{"formula": "Co₂AgAl₃", "sg": "P4/mmm", "xc": "DFT-r2SCAN", "K_0 [GPa]": 142}
{"formula": "MgInCrO₄", "sg": "P4₁22", "xc": "r²SCAN+U", "K_0 [GPa]": 177}
{"formula": "C12H16FNO4", "sg": "P-1", "xc": "r²SCAN+rVV10", "K_0 [GPa]": 14}
{"formula": "Cu₂CdSiSe₄", "sg": "I4̄2m", "xc": "DFT-r2SCAN", "K_0 [GPa]": 67}